Simulation summary

Compound & System & Method & Remark & Defect correlation energy U_eff [eV] \\
\hline
N_O defect in amorphous InGaZnO$_{4}$ & at an O site originally bonded to Ga at 1.92 Å, Zn at 1.94 Å, Zn at 1.99 Å, Zn at 2.06 Å & r²SCAN & a learned potential made the glass; not checked against measurements, and a related check on crystals missed; a single hole may be bound too weakly; one site in one model & 0.34 \\